First-principles data

We ran r2SCAN meta-GGA on D019 Fe<sub>3</sub>Ga (120° spin configuration) and found that its total magnetic moment per atom is 0.00 μB/atom.
When C<sub>4</sub>H<sub>12</sub>I<sub>4</sub>N<sub>2</sub> (space group P-1) (under 3 GPa) is calculated with HSE06 hybrid DFT, the maximum first-shell C–neighbour separation r<sub>max</sub> is 1.090 angstrom and the relative volume change is -20.67 %.
When HfCu2Zn (space group P4/mmm) is calculated with DFT (PBEsol), the second-order elastic constant C<sub>44</sub> is 76.68 GPa.
When BaCeGe<sub>2</sub> (space group Cmcm) is calculated with HSE06 hybrid DFT, the theoretical band gap is 0.00 eV.
When Mn<sub>2</sub>Ni<sub>4</sub>PtPd (space group Pmmm) is calculated with MACE-MPA-0 (machine-learned potential), the volume per atom is 12.8 A^3/atom.
We ran r2SCAN meta-GGA on La<sub>6</sub>IrO<sub>12</sub> (space group R-3) (remark: doubtful: two programs disagree under PBEsol) and found that its onset of the high-absorption region (α ≥ 10/μm) is 1.821 eV, its R(589 nm) is 25.41 % and its extinction coefficient k at 589 nm is 0.958.
We ran HSE06 hybrid DFT on Y<sub>6</sub>MoO<sub>12</sub> (space group R-3) and found that its formation energy per atom is -3.40 eV per atom.
We ran DFT (PBEsol) on BiInF<sub>6</sub> (space group P3) (remark: doubtful: it relaxed to a cell whose proportions differ from the given one's by over 8%) and found that its volume per atom is 17.8 A^3/atom.
When TiCoNi<sub>2</sub> (space group P4/mmm) (+2% biaxial strain in (001), no Poisson relaxation) is calculated with DFT (PBEsol), the average distance from each atom to its closest neighbor is 2.526 angstrom, the smallest first-neighbour distance of titanium is 2.526 angstrom and the maximum first-shell Ti–neighbour separation r<sub>max</sub> is 2.549 angstrom.
We ran r2SCAN meta-GGA on Pb<sub>4</sub>HgTe<sub>5</sub> (space group I4/mmm) and found that its volume per atom is 33.7 A^3/atom.
When Ti<sub>5</sub>Mn<sub>4</sub>Co (space group P4/mmm) is calculated with r2SCAN meta-GGA, the theoretical band gap is 0.00 eV.
We ran DFT (PBEsol) on cubic WSnO<sub>4</sub> and found that its CBM effective mass is 3.59 m₀.
We ran HSE06 hybrid DFT on Lu<sub>3</sub>C<sub>2</sub> (space group P-3m1) and found that its second-order elastic constant C<sub>33</sub> is 79.79 GPa, its second-order elastic constant C<sub>44</sub> is 9.74 GPa and its Poisson's ratio (Voigt–Reuss–Hill average) is 0.277.
We ran PET-OMat-S (machine-learned potential) on Cu<sub>4</sub>BeZnGe<sub>2</sub>Se<sub>6</sub>Te<sub>2</sub> (space group Pm) ((001) biaxial strain, ε = -1.6%) and found that its volume per atom is 22.5 A^3/atom.
We ran r2SCAN meta-GGA on YNi2B2 (space group Fddd) and found that its formation energy per atom is -0.47 eV per atom.
We ran r2SCAN meta-GGA on Nb2Ru3 (space group I4/mmm) and found that its volume per atom is 15.7 A^3/atom.
We ran SevenNet-l3i5 (machine-learned potential) on ZrFePd2 (space group I4/mmm) (remark: without LO-TO splitting) and found that its top zone-centre optical mode is 222 cm⁻¹.
When Cd<sub>5</sub>ZnSSe<sub>5</sub> (space group P3m1) is calculated with DFT (PBEsol), the median photon energy hν for optical transitions is 4.559 eV.
We ran r2SCAN meta-GGA on RbLiGeF<sub>6</sub> (space group P312) and found that its volume per atom is 15.3 A^3/atom.
When TiInBr<sub>6</sub> (space group R-3) is calculated with WC (remark: doubtful: it includes the strain energy of another functional's geometry), the formation energy per atom is -1.11 eV per atom.
We ran HSE06 hybrid DFT on CdZn<sub>2</sub>Te<sub>3</sub> (space group P3m1) and found that its volume per atom is 31.1 A^3/atom.
When LiAg<sub>3</sub>HfTe<sub>4</sub> (space group P-43m) is calculated with PET-MAD-S 1.6 (machine-learned potential), the volume per atom is 30.5 A^3/atom.
We ran PET-MAD-S 1.6 (machine-learned potential) on Ti<sub>2</sub>TaSi<sub>3</sub> (space group Cmmm) and found that its volume per atom is 14.9 A^3/atom.
We ran DFT-LDA on CuTi4Al5 (space group P4/mmm) (+0.75% shear strain between [001] and [110]) and found that its density of states within about 0.2 eV of the Fermi energy is 0.729 states/eV per atom, its total energy per atom referenced to zero strain is 0.319 meV/atom and its τ is 0.926 GPa.
When A15 Nb<sub>3</sub>Si (space group Pm-3n) ((111) biaxial strain, ε = -2.4%) is calculated with r2SCAN meta-GGA, the length of lattice vector a is 5.057 angstrom, the theoretical density is 7.893 g cm⁻³, the average distance from each atom to its closest neighbor is 2.598 angstrom, the smallest first-neighbour distance of niobium is 2.529 angstrom, the maximum first-shell Nb–neighbour separation r<sub>max</sub> is 3.194 angstrom and the strain along the (111) plane normal is 2.454 %. Measurements on unstrained Nb3Si (A15, Pm-3n) find a = 5.12 Å (metastable, made by explosive compression). Measurements on unstrained Nb3Si (Ni3P type) find a density of 7.3 g/cm³.
We ran r2SCAN meta-GGA on Mg4Sn3 (space group Immm) (+5.4% shear strain between [100] and [010]) and found that its theoretical band gap is 0.00 eV.
When La<sub>3</sub>LuBiSb<sub>3</sub> (space group Amm2) is calculated with r2SCAN meta-GGA, the volume per atom is 33.9 A^3/atom.
We ran r2SCAN meta-GGA on Pb2Hf2ZrO8 (space group C2/m) (at 15 GPa) and found that its maximum first-shell O–neighbour separation r<sub>max</sub> is 2.324 angstrom and its relative volume change is -11.78 %.
We ran DFT (PBEsol) on orthorhombic ZrHf2GeSe8 (space group Cmmm, no. 65) and found that its density of states within about 0.4 eV of the Fermi energy is 0.432 states/eV per atom.
When SrNb2O6 (space group P-31m) (-2.4% biaxial strain in the (0001) plane) is calculated with SevenNet-0 (machine-learned potential), the total energy per atom referenced to zero strain is 11.65 meV/atom and the average in-plane stress (tensile positive) is -5.137 GPa.
We ran LDA (VWN) on Mn<sub>3</sub>Al<sub>2</sub>Sn (space group Cmmm) and found that its total magnetic moment per atom is 1.11 μB/atom.
When Li<sub>2</sub>SnF<sub>6</sub> (space group R3) is calculated with WC, the theoretical band gap is 5.42 eV.